Calculated properties

Crystal; Symmetry; Theory; Result; experimental value
orthorhombic LuAlO3; -; PBE; "ρ_calc 8.12 g cm⁻³; cohesive energy 6.65 eV per atom"; density 8.34 g/cm³ (perovskite, single crystal)
MgCN2; C2/m; r2SCAN; "ρ_calc 2.52 g cm⁻³; energy relative to the most stable decomposition products 26 meV per atom; cohesive energy 5.45 eV per atom"; -